Computed values

Crystal & System & Method & Remark & Result \\
\hline
β-Si$_{3}$N$_{4}$ (0001) surface with NH$_{2}$ and NH densities of 6.0 and 6.0 nm⁻², respectively & reaction N-SiH2Cl* + NH3 + NH3 → N-SiH2(NH2)* + NH3·HCl (co-reactant's ligand exchange; following N-H* + SiH2Cl2 → N-SiH2Cl* + HCl; the grafted Si is bonded to one NH of the surface), slab model with a 1.50 nm² lateral cell & transition-state theory on rev-vdW-DF2//r²SCAN+rVV10 & r2SCAN+rVV10 missed its lab check on barriers; the products lie above the transition state & log10 of the rate constant of crossing the barrier in s⁻¹ (from the adsorbed state, 100 °C) 6.8; log10 of the rate constant of crossing the barrier in s⁻¹ (from the adsorbed state, 200 °C) 7.9; log10 of the rate constant of crossing the barrier in s⁻¹ (from the adsorbed state, 300 °C) 8.7; log10 of the rate constant of crossing the barrier in s⁻¹ (from the adsorbed state, 400 °C) 9.2 \\
OH-terminated α-cristobalite SiO$_{2}$(101), 4.9 single SiOH/nm² & reaction O-SiH2(SiH3)* + O3 → O-SiH(SiH3)(OOOH)* (oxidant's insertion; following O-H* + Si3H8 → O-SiH2(SiH3)* + SiH4; the grafted Si is bonded to one O of the surface), slab model with a 1.63 nm² lateral cell & transition-state theory on HSE06-D3(BJ)//r²SCAN+rVV10 & not checked against measurements; one determinant describes ozone poorly & log10 of the rate constant of crossing the barrier in s⁻¹ (from the adsorbed state, 300 °C) 9.7; log10 of the rate constant of crossing the barrier in s⁻¹ (from the adsorbed state, 400 °C) 10.0 \\
Ge(111) whose outermost Ge atoms each hold one H & reaction Ge-H* + WF6 → Ge-WF5* + HF (ligand exchange on a hydrogen-ended surface), slab model with a 1.25 nm² lateral cell & transition-state theory on HSE06-D3(BJ)//r²SCAN+rVV10 with a ωB97M-V cluster correction & not checked against measurements; its electronic state is in doubt & log10 of the rate constant of crossing the barrier in s⁻¹ (from the adsorbed state, 100 °C) -12.8; log10 of the rate constant of crossing the barrier in s⁻¹ (from the adsorbed state, 200 °C) -7.7; log10 of the rate constant of crossing the barrier in s⁻¹ (from the adsorbed state, 300 °C) -4.3; log10 of the rate constant of crossing the barrier in s⁻¹ (from the adsorbed state, 400 °C) -2.0 \\